Simulation summary

## unfunctionalized (0001) face of hexagonal La2O3, F atom (bonded to Mo, and to 2 La of the surface; one of 2 alike) of intact adsorbed MoF6, 0.83 nm⁻² coverage
r2SCAN ΔSCF on r2SCAN+rVV10 geometries results
remark: not checked against measurements; partly dissociated, with a bond stretched by over 18%; at best metastable, as a reacted form is lower; a bond of the surface opens; a little less sure, as it converged slowly
F 1s core-electron binding energy shift (ΔCEBE) relative to F bound to Mo in an isolated MoF6 molecule: -4.03 eV
core-hole screening part of the F 1s CLS relative to F bonded to Mo in an isolated MoF6 molecule: -1.11 eV